Simulation summary

1. gas-phase dissociation TaCl5(PMe3) → TaCl4(PMe3) + Cl: r²SCAN-D4//ωB97X-D3(BJ) (remark: not checked against measurements) bond dissociation energy at 0 K 3.85 eV
2. gas-phase dissociation SbH2Me → SbHMe + H: B2GP-PLYP-D3(BJ)//ωB97X-D3(BJ) (remark: not checked against measurements) bond dissociation energy at 0 K 2.71 eV
3. gas-phase bond fission of WF4(OH) yielding WF3(OH) + F: B2GP-PLYP-D3(BJ)//ωB97X-D3(BJ) (remark: not checked against measurements) bond dissociation energy at 0 K 4.83 eV
4. gas-phase bond fission of CFI yielding CI + F: PBE0-D3(BJ)//ωB97X-D3(BJ) (remark: not checked against measurements) bond dissociation energy at 0 K 4.90 eV
5. gas-phase dissociation HfCp(OH)2 → HfCp(OH) + OH: ωB97M-V//ωB97X-D3(BJ) (remark: not checked against measurements; spin-contaminated) bond dissociation energy at 0 K 5.44 eV
6. gas-phase dissociation TaCl3(NMe2) → TaCl2(NMe2) + Cl: B2GP-PLYP-D3(BJ)//ωB97X-D3(BJ) (remark: not checked against measurements; a ground state's spin is unsure) bond dissociation energy at 0 K 4.65 eV
7. gas-phase dissociation MnMe(CO)2 → Mn(CO)2 + CH3: r²SCAN-D4//ωB97X-D3(BJ) (remark: not checked against measurements) bond dissociation energy at 0 K 1.56 eV
8. the gas-phase dissociation Rh(C5Me5)(C2H4) → Rh(C5Me5) + C2H4: ωB97M-V//ωB97X-D3(BJ) (remark: not checked against measurements) bond dissociation energy at 0 K 1.91 eV
9. the gas-phase dissociation AlCl2(AsH3) → AlCl(AsH3) + Cl: B2GP-PLYP-D3(BJ)//ωB97X-D3(BJ) (remark: not checked against measurements) bond dissociation energy at 0 K 3.32 eV
10. gas-phase dissociation Hf(MeCp)(NMe2)2 → Hf(MeCp)(NMe2) + NMe2: B2GP-PLYP-D3(BJ)//ωB97X-D3(BJ) (remark: not checked against measurements; a ground state's spin is unsure) bond dissociation energy at 0 K 4.08 eV
11. gas-phase dissociation ZrCpH2 → ZrH2 + Cp: B2GP-PLYP-D3(BJ)//ωB97X-D3(BJ) (remark: not checked against measurements) bond dissociation energy at 0 K 4.86 eV
12. gas-phase bond fission of CH2BrI yielding CH2I + Br: PBE0-D3(BJ)//ωB97X-D3(BJ) (remark: not checked against measurements) bond dissociation energy at 0 K 2.72 eV
13. gas-phase dissociation BMe2(CH2tBu) → BMe2 + CH2tBu: PBE0-D3(BJ)//ωB97X-D3(BJ) (remark: not checked against measurements) bond dissociation energy at 0 K 4.08 eV
14. gas-phase dissociation CuCl(CNMe) → CuCl + CNMe, CNMe: methyl isocyanide: B2GP-PLYP-D3(BJ)//ωB97X-D3(BJ) (remark: not checked against measurements) bond dissociation energy at 0 K 2.42 eV
15. gas-phase dissociation Pt(MeCp)Me3 → PtMe3 + MeCp: ωB97M-V//ωB97X-D3(BJ) (remark: not checked against measurements) bond dissociation energy at 0 K 3.26 eV
16. the gas-phase dissociation MnCp → Mn + Cp: r²SCAN-D4//ωB97X-D3(BJ) (remark: not checked against measurements) bond dissociation energy at 0 K 2.87 eV
17. gas-phase bond fission of S(O)H yielding SO + H: PBE0-D3(BJ)//ωB97X-D3(BJ) (remark: not checked against measurements) bond dissociation energy at 0 K 2.44 eV
18. gas-phase dissociation Ni(CO)2(CNMe) → Ni(CO)2 + CNMe, CNMe: methyl isocyanide: PBE0-D3(BJ)//ωB97X-D3(BJ) (remark: not checked against measurements) bond dissociation energy at 0 K 1.60 eV
19. gas-phase dissociation YH(vinyl)2 → Y(vinyl)2 + H: CCSD(T)//ωB97X-D3(BJ) (remark: not checked against measurements) bond dissociation energy at 0 K 3.11 eV
20. gas-phase bond fission of RuF2(CO) yielding RuF(CO) + F: r²SCAN-D4//ωB97X-D3(BJ) (remark: not checked against measurements) bond dissociation energy at 0 K 4.46 eV
21. the gas-phase dissociation ZrCl2Br2 → ZrCl2Br + Br: ωB97M-V//ωB97X-D3(BJ) (remark: not checked against measurements) bond dissociation energy at 0 K 4.08 eV
22. gas-phase dissociation BMe(OMe) → B(OMe) + CH3: CCSD(T)//ωB97X-D3(BJ) (remark: not checked against measurements) bond dissociation energy at 0 K 2.27 eV
23. gas-phase bond fission of SiClBr2I yielding SiClBr2 + I: B2GP-PLYP-D3(BJ)//ωB97X-D3(BJ) (remark: not checked against measurements) bond dissociation energy at 0 K 2.99 eV
24. gas-phase dissociation SnMeBr2 → SnBr2 + CH3: CCSD(T)//ωB97X-D3(BJ) (remark: not checked against measurements) bond dissociation energy at 0 K 0.97 eV